First-principles data

We ran HSE06 on r²SCAN geometries on an In atom (bonded to 6 O; 3.57 Å from the defect) at an O vacancy holding two H (charge 0; as two H on metals; the missing O was bonded to 2 In and 2 Zn; nearest metals Zn at 1.9 Å, In at 2.2 Å, Zn at 2.5 Å, In at 2.5 Å and Zn at 3.0 Å) in amorphous indium gallium zinc oxide with an atomic ratio of In:Ga:Zn = 3:1:1 (remark: such values missed their lab check, which had only other elements; a learned potential made the glass) and found that its ¹¹⁵In quadrupolar coupling constant C_Q is -265 MHz.
When an In atom (bonded to 6 O; 3.76 Å from the defect) at an O vacancy holding one H (charge -1; as H on metal; the missing O was bonded to 1 In, 1 Ga and 1 Zn; nearest metals In at 1.8 Å, Zn at 1.9 Å, Ga at 2.1 Å, In at 2.7 Å and In at 3.5 Å) in amorphous InGaZnO4 is calculated with LAK on r²SCAN geometries (remark: such values missed their lab check, which had only other elements; a learned potential made the glass; it may ionize in a larger cell; metals trap two of the electrons, and in HSE06 such forms are almost never as stable as charge +1), the ¹¹⁵In quadrupolar coupling constant C_Q is 103 MHz.
When an In atom (bonded to 4 O and 1 H; to 5 O without the defect; 2.16 Å from the defect) at an O vacancy holding one H (charge +1; as H on metal; the missing O was bonded to 2 In and 1 Ga; nearest metals Ga at 1.8 Å, In at 2.2 Å, In at 2.4 Å, Ga at 3.4 Å and Zn at 3.5 Å) in amorphous indium gallium zinc oxide with an atomic ratio of In:Ga:Zn = 3:1:2 is calculated with LAK on r²SCAN geometries (remark: such values missed their lab check, which had only other elements; a learned potential made the glass; the sign means little, as η is near 1), the ¹¹⁵In quadrupolar coupling constant C_Q is 132 MHz.
We ran r2SCAN meta-GGA on an In atom (bonded to 5 O at 2.02 to 2.22 Å) in non-crystalline In-Ga oxide of metal composition In:Ga = 3:1 (defect-free, quenched sample 2) (remark: such values missed their lab check, which had only other elements; a learned potential made the glass; the sign means little, as η is near 1) and found that its ¹¹⁵In quadrupolar coupling constant C_Q is -282 MHz and its η (EFG) is 0.94.
We ran HSE06 on r²SCAN geometries on an In atom (bonded to 5 O; 3.66 Å from the defect) at interstitial H (charge -1; as a hydroxyl; nearest metals Ga at 2.4 Å, Ga at 2.5 Å, In at 2.7 Å, In at 2.7 Å and Ga at 2.7 Å) in amorphous In-Ga oxide (In:Ga = 1:1) (remark: such values missed their lab check, which had only other elements; a learned potential made the glass; metals trap two of the electrons, and in HSE06 such forms are almost never as stable as charge +1; includes a lasting rearrangement of the glass) and found that its ¹¹⁵In quadrupolar coupling constant C_Q is -80 MHz.
When an In atom (bonded to 6 O at 2.12 to 2.31 Å) in amorphous In-Ga-Zn oxide (In:Ga:Zn = 10:1:1) (defect-free, quenched sample 2) is calculated with r2SCAN meta-GGA (remark: such values missed their lab check, which had only other elements; a learned potential made the glass), the ¹¹⁵In quadrupolar coupling constant C_Q is 166 MHz and the η (EFG) is 0.56.
When an In atom (bonded to 5 O at 2.09 to 2.24 Å) in amorphous indium gallium zinc oxide with an atomic ratio of In:Ga:Zn = 4:1:1 (defect-free, quenched sample 4) is calculated with LAK on r²SCAN geometries (remark: such values missed their lab check, which had only other elements; a learned potential made the glass), the ¹¹⁵In quadrupolar coupling constant C_Q is 182 MHz.
When an In atom (bonded to 5 O at 2.09 to 2.26 Å) in amorphous indium gallium zinc oxide with an atomic ratio of In:Ga:Zn = 3:2:1 (defect-free, quenched sample 2) is calculated with r2SCAN meta-GGA (remark: such values missed their lab check, which had only other elements; a learned potential made the glass), the ¹¹⁵In quadrupolar coupling constant C_Q is -178 MHz and the η (EFG) is 0.71.
We ran r2SCAN meta-GGA on an In atom (with a share of the trapped electrons; neighbours O at 2.11, 2.12, 2.14 and 2.31 Å; nearest metal Ga at 2.75 Å; 1.92 Å from the defect) at an O vacancy (charge 0; the missing O was bonded to 3 In and 1 Ga; nearest metals Ga at 1.6 Å, In at 1.9 Å, In at 2.4 Å, In at 2.4 Å and Ga at 3.5 Å) in amorphous In-Ga-Zn oxide (In:Ga:Zn = 2:1:2) (remark: such values missed their lab check, which had only other elements; a learned potential made the glass) and found that its ¹¹⁵In quadrupolar coupling constant C_Q is -156 MHz and its η (EFG) is 0.73.
When an In atom (bonded to 5 O; to 6 O without the defect; 2.49 Å from the defect) at an O vacancy holding one H (charge +1; as H on metal; the missing O was bonded to 3 In; nearest metals In at 2.1 Å, In at 2.3 Å, In at 2.5 Å, In at 3.1 Å and In at 3.2 Å) in non-crystalline In-Zn oxide of metal composition In:Zn = 5:1 is calculated with HSE06 on r²SCAN geometries (remark: such values missed their lab check, which had only other elements; a learned potential made the glass; the sign means little, as η is near 1), the ¹¹⁵In quadrupolar coupling constant C_Q is -252 MHz.
When an In atom (bonded to 4 O and 1 H; to 6 O without the defect; 2.01 Å from the defect) at an O vacancy holding one H (charge +1; as H on metal; the missing O was bonded to 1 In and 2 Ga; nearest metals Ga at 2.1 Å, Ga at 2.5 Å, In at 3.1 Å, Ga at 3.2 Å and Ga at 3.6 Å) in non-crystalline In-Ga oxide of metal composition In:Ga = 2:1 is calculated with LAK on r²SCAN geometries (remark: such values missed their lab check, which had only other elements; a learned potential made the glass; the sign means little, as η is near 1), the ¹¹⁵In quadrupolar coupling constant C_Q is 265 MHz.
When an In atom (bonded to 6 O; 2.61 Å from the defect) at interstitial H (charge +1; as a hydroxyl; nearest metals Zn at 2.6 Å, In at 2.6 Å, In at 2.8 Å, Zn at 2.8 Å and Ga at 3.0 Å) in amorphous In-Ga-Zn oxide (In:Ga:Zn = 1:1:2) is calculated with r2SCAN meta-GGA (remark: such values missed their lab check, which had only other elements; a learned potential made the glass), the ¹¹⁵In quadrupolar coupling constant C_Q is 127 MHz and the η (EFG) is 0.25.